Compound  System  Theory  Remark  Result
reaction Pt(CH3)2(CO)2* → Pt(CH3)2(CO)* + CO* on Si-terminated PtSi(011) (axes b < a < c) precovered with 5.7 Cl per nm²  1.58 nm² cell  RPBE//rev-vdW-DF2  -  apparent activation barrier, referenced to the gas-phase reactant 1.90 eV
the reaction Ru(cymene)(tmm)* → Ru(CH2C(CH)CH2)(cymene)* + H* on Ru(0001) precovered with 3.8 NH per nm²  1.59 nm² cell, cymene: p-cymene, tmm: trimethylenemethane  optB88-vdW//rev-vdW-DF2  the same calculation in rev-vdW-DF2 missed its lab check on clean surfaces' barriers; any barrier to entering the layer is left out  apparent activation barrier, referenced to the gas-phase reactant -0.45 eV
dissociation of adsorbed HCHO into adsorbed HCO and H on C$_{6}$H$_{6}$-precovered Mo(110) (1.7 C$_{6}$H$_{6}$ per nm²)  1.75 nm² cell  optB88-vdW//rev-vdW-DF2  the same calculation in rev-vdW-DF2 missed its lab check on clean surfaces' barriers; any barrier to entering the layer is left out  apparent activation barrier, referenced to the gas-phase reactant -1.93 eV
dissociation of adsorbed SiHCl$_{3}$ into SiHCl$_{2}$* and Cl* on the Ru/Si-terminated (110) surface of CsCl-type RuSi at a Cl precoverage of 7.2 nm⁻²  0.97 nm² cell  RPBE//rev-vdW-DF2  the surface itself rearranges; the layer rearranges into a higher form than its reference, and a lower one may exist; DFT didn't follow the whole path  apparent activation barrier, referenced to the gas-phase reactant 2.98 eV
dissociation of adsorbed HCOOH into adsorbed CHOH and O on CH$_{2}$CHCH$_{2}$-precovered Ir(211) (1.8 CH$_{2}$CHCH$_{2}$ per nm²)  1.09 nm² cell  r2SCAN+rVV10//rev-vdW-DF2  the same calculation in rev-vdW-DF2 missed its lab check on clean surfaces' barriers; any barrier to entering the layer is left out  apparent activation barrier, referenced to the gas-phase reactant -0.53 eV
reaction Al(C2H5)2(hfac)* → Al(C2H5)2* + hfac* on Al/Cu-terminated θ-CuAl2(101)  hfac: hexafluoroacetylacetonate  RPBE//rev-vdW-DF2  the path may rise further; only an estimate, as no saddle converged  apparent activation barrier, referenced to the gas-phase reactant 1.39 eV
surface reaction Si$_{3}$H$_{8}$* → SiH$_{3}$SiH$_{2}$* + SiH$_{3}$* over Si-terminated tetragonal MoSi$_{2}$(112) pre-covered by 8.1 Cl atoms per square nanometre  1.24 nm² cell  optB88-vdW//rev-vdW-DF2  the same calculation in rev-vdW-DF2 missed its lab check on clean surfaces' barriers; the layer has a lower arrangement that the search missed; the surface itself rearranges; the layer rearranges into a higher form than its reference, and a lower one may exist; may include a further rebuilding of the surface; DFT didn't follow the whole path  apparent activation barrier, referenced to the gas-phase reactant 2.48 eV; ΔΔE_TS (covered − clean, each vs. gas phase) 2.49 eV
the reaction Si3H8* → SiH3SiH2SiH2* + H* on Si-terminated C54-TiSi2(111) precovered with 3.9 (Cp) per nm²  1.82 nm² cell  rev-vdW-DF2  this method missed its lab check on clean surfaces' barriers; the layer has a lower arrangement that the search missed; the barrier may be too high, as the path starts above the reactants' lowest state; the barrier may be too low, as DFT didn't follow the whole path  apparent activation barrier, referenced to the gas-phase reactant 1.25 eV
elementary step Si$_{3}$H$_{8}$* → SiH$_{3}$SiHSiH$_{3}$* + H* on Mo$_{3}$Si(110) (Si termination) with N(CH$_{3}$)$_{2}$ pre-adsorbed at 3.7 per nm²  1.35 nm² cell  optB88-vdW//rev-vdW-DF2  the same calculation in rev-vdW-DF2 missed its lab check on clean surfaces' barriers; the layer rearranges into a higher form than its reference, and a lower one may exist; the search may have missed a lower arrangement of the layer  apparent activation barrier, referenced to the gas-phase reactant -1.31 eV; ΔΔE_TS (covered − clean, each vs. gas phase) 0.15 eV
CH$_{3}$CH$_{2}$I* → CH$_{3}$CHI* + H* on Cp-precovered Rh(111) (1.9 Cp/nm²)  1.57 nm² cell  optB88-vdW//rev-vdW-DF2  the same calculation in rev-vdW-DF2 missed its lab check on clean surfaces' barriers; any barrier to entering the layer is left out; only an estimate, as no saddle converged; a reactant or product has no intact minimum; further bonds break past the saddle  apparent activation barrier, referenced to the gas-phase reactant -0.70 eV
dissociation of SiH$_{3}$CH$_{3}$* into CH$_{3}$* and SiH$_{3}$* on the Si-terminated TaSi$_{2}$(10-12) slab precovered by N(CH$_{3}$)$_{2}$ at 3.9 per nm²  1.53 nm² cell  optB88-vdW//rev-vdW-DF2  the same calculation in rev-vdW-DF2 missed its lab check on clean surfaces' barriers; the layer rearranges into a higher form than its reference, and a lower one may exist; only an estimate, as no saddle converged  apparent activation barrier, referenced to the gas-phase reactant 2.25 eV
cleavage of adsorbed Rh(CH$_{2}$CHCH$_{2}$)(CO)$_{2}$ to adsorbed Rh(CO)$_{2}$ plus adsorbed CH$_{2}$CHCH$_{2}$ on Si-terminated MnP-type RhSi(011) (b < a < c) precovered to 12.6 Si per nm²  1.58 nm² cell  RPBE//rev-vdW-DF2  the search may have missed a lower arrangement of the layer  apparent activation barrier, referenced to the gas-phase reactant -0.58 eV; ΔΔE_TS (covered − clean, each vs. gas phase) 0.60 eV